gaseous CoMe(CO)2, name: dicarbonyl(methyl)cobalt by binary-encounter-Bethe (BEB) theory on Hartree-Fock orbitals with an ωB97M-V threshold (remark: not checked against measurements; its ionization threshold is unsure; Hartree-Fock's electronic state may differ from DFT's) => Maxwell-averaged electron ionisation rate coefficient ⟨σv⟩ at T_e = 2 eV 2.8e-16 m³/s, Maxwell-averaged electron ionisation rate coefficient ⟨σv⟩ at T_e = 3 eV 1.9e-15 m³/s, Maxwell-averaged electron ionisation rate coefficient ⟨σv⟩ at T_e = 5 eV 1.2e-14 m³/s, Maxwell-averaged electron ionisation rate coefficient ⟨σv⟩ at T_e = 10 eV 6.3e-14 m³/s
F⁻ formation from gaseous CuFCl by electron-induced ion-pair dissociation, leaving CuCl⁺ by r2SCAN-D4//ωB97X-D3(BJ) (remark: not checked against measurements; an electronic state is unsure) => 0 K thermochemical limit for the reaction 10.35 eV
orthorhombic NiSi (Pnma), suspended (010)-oriented film, 0.67 nm in thickness,, 4 layers of atoms, upper face decorated with ordered nitrogen adatoms (3.5 nm⁻²), J ∥ [100], T = 300 K by PBEsol on rescaled r2SCAN geometries (remark: not checked against measurements) => G_ball/W (ΔE_F = -0.2 eV) 3.43 G₀/nm, G_ball/W (ΔE_F = -0.1 eV) 3.48 G₀/nm, G_ball/W (ΔE_F = +0.1 eV) 3.78 G₀/nm, G_ball/W (ΔE_F = +0.2 eV) 3.45 G₀/nm
a-Si:H supercell of composition H12Si108 (hydrogen atomic fraction 10%), one HF molecule, in the bottleneck ring (7 Si) of one supercell, centered 1.93 Å from the nearest atom of the undistorted network, nearest contact 1.87 Å (H–Si) by PBE0-D3(BJ) on r2SCAN+rVV10 geometries (remark: not checked against measurements; a learned potential made the glass; for the intact gas, which may also react with the glass) => percolation barrier for permeation through the glass, measured from the free gas 2.64 eV, energy barrier for diffusion along the easiest path through the glass (highest point minus lowest-energy site) 2.98 eV
O substituting for one Ir atom 2.2 Å beneath the stepped Ir(211) surface, O shifts off the site during geometry optimization by rev-vdW-DF2 (remark: metastable, as the impurity lies over 1 eV lower away from the site) => O z-coordinate relative to the top atoms of the clean slab (positive towards vacuum) -3.24 Å, O off-centering distance 1.06 Å, r(O–nearest Ir) 2.01 Å, q_Bader(O) -0.76 e, maximum displacement of the host atoms 0.18 Å
amorphous SiO2 film surface with an areal OH density of 4.1/nm², (cyclopentadienyl)tris(dimethylamido)hafnium adsorbed on a full inhibitor layer of acetic acid (bound by AcOH + OH* → C2H3O2* + H2O; 3.4 per nm²), less one molecule per cell,, slab cell with a surface area of 1.45 nm² by transition-state theory on optB88-vdW//r2SCAN+rVV10 (remark: not checked against measurements; one patch of a glass that a learned potential made; the slab has a lower form; with estimated vibrations) => Arrhenius E_a for molecular desorption at 250 °C 1.10 eV, log10 of the rate constant for non-dissociative desorption in s⁻¹ at 150 °C 6.0, log10 of the rate constant for non-dissociative desorption in s⁻¹ at 250 °C 8.5, log10 of the rate constant for non-dissociative desorption in s⁻¹ at 350 °C 10.2
tetragonal Rh2BaB2 (I4/mmm), structure optimized with r2SCAN by PBEsol + Boltzmann transport with a constant mean free path (remark: not checked against measurements) => [ρ(B) − ρ(0)]/ρ(0) (orbital, B ⊥ J, mean of three axes, Bλ = 100 T nm) 2.3 %, [ρ(B) − ρ(0)]/ρ(0) (orbital, B ⊥ J, mean of three axes, Bλ = 1000 T nm) 67 %, longitudinal orbital magnetoresistance Δρ/ρ at Bℓ = 100 T nm, averaged over three axes 0.74 %, longitudinal orbital magnetoresistance Δρ/ρ at Bℓ = 1000 T nm, averaged over three axes 13 %
single F atom inserted into amorphous W2N, in one cell, at the highest saddle of the easiest endless path, with nearby atoms W 2.06, W 2.08, W 2.26, W 2.51 Å away, without zero-point energy by DFT (r2SCAN) (remark: not checked against measurements; a cell of the glass isn't fully settled; a most stable site has a host atom moved to another place, and a lower one may have been missed; for H in metallic glasses such barriers are mostly above the measured ones; a learned potential made the glass) => activation barrier for diffusion 2.78 eV
gaseous Hf(OH)2, name: dihydroxohafnium by ωB97M-V//ωB97X-D3(BJ) => weight of Hf-centered 6s orbitals in the vertical-ionization hole orbital 70 %, weight of Hf-centered 5d orbitals in the vertical-ionization hole orbital 25 %, contribution from outside the free atoms' occupied shells to the orbital emptied by vertical ionisation 4 %, rms radius of the hole orbital for vertical ionization 1.8 Å
clean GaAs (110) facet, neutral Sb atom on As's site, lateral cell area of 1.35 nm² by rev-vdW-DF2//r2SCAN+rVV10 (remark: r2SCAN+rVV10 missed its lab check) => segregation energy from the sixth atomic layer to the top atomic layer, negative if favourable -0.39 eV, segregation energy, 6th atomic layer → 2nd atomic layer (negative = favourable) -0.08 eV, energy change on moving the atom from the sixth layer to the third layer -0.08 eV, segregation energy from layer 6 to layer 4, negative if favorable -0.01 eV
a shorted capacitor of wurtzite GaN (0001) between Ta-ended TaC(111) electrodes, 8 cation planes thick, rock-salt TaC strained to fit the film, single domain by r2SCAN+rVV10 (remark: the same calculation in HSE06 missed its lab check; an interface reacted; a band edge is near the Fermi level in r2SCAN+rVV10, so carriers may spill into the film; in GaN, electron barriers came out too high and hole barriers too low) => electron barrier height for polarization directed away from the interface 0.50 eV, electron barrier Φ_e at the interface with positive bound polarization charge 0.19 eV, hole injection barrier at the electrode from which the polarization points away 1.83 eV, hole barrier Φ_h at the interface with positive bound polarization charge 2.14 eV
asymmetric 48.9° grain boundary (1 -4 0)/(-10 -2 7) (Σ51) in CsCl-type RuAl by PBEsol + Landauer transport (remark: the same calculation in r2SCAN missed its lab check on pure metals' clean boundaries; without spin, though a magnetic state lies lower) => ASR (area-specific resistance) 1.63 fΩ m², average reflection probability R for electrons incident from the (1 -4 0) grain 67.8 %, average reflection probability R for electrons incident from the (-10 -2 7) grain 69.2 %, Landauer G/A 0.4193 ×10¹⁵ S/m²
the gas-phase ion-pair formation e⁻ + TaCl3(OEt) → TaCl2(OEt)⁺ + Cl⁻ + e⁻ by PBE0-D3(BJ)//ωB97X-D3(BJ) (remark: not checked against measurements) => 0 K thermochemical limit for the reaction 7.55 eV
fluorine–scandium neutral-atom pair in isolation, ΔE = E_pair − ΣE_atom, lowest electronic state identified by scalar-relativistic MP2 (remark: not checked against measurements) => V(r = 0.125 Å) 9525.0 eV, V(r = 0.15 Å) 6977.7 eV, V(r = 0.2 Å) 4045.2 eV, V(r = 0.25 Å) 2523.1 eV, V(r = 0.3 Å) 1677.6 eV, V(r = 0.35 Å) 1179.3 eV
diamond cubic Si (Fd-3m), Mn on Si's site, charge 0, spin 3/2, about C3v symmetry, nucleus: Si with 3 Si at 2.33 to 2.36 Å and 1 Mn at 2.48 Å, 2.48 Å from the atom with the most spin, mean of 3 alike by hybrid DFT (HSE06) (remark: may be spin-contaminated; the isotropic part lacks core polarization) => ²⁹Si Fermi contact term 46.4 MHz, axial component b of the ²⁹Si hyperfine tensor (A∥ = a + 2b) 9.84 MHz
potassium–titanium neutral-atom pair in isolation, lowest-energy state found, ratio of the interatomic potential to the unscreened nuclear repulsion by scalar-relativistic r2SCAN (remark: not checked against measurements; r2SCAN's free Ti atom has a configuration that isn't the lowest in CCSD(T)) => Coulomb screening factor for atoms 2.4 Å apart 8.46e-05, Coulomb screening factor for atoms 2.6 Å apart -6.5e-05, Coulomb screening factor for atoms 2.8 Å apart -0.000176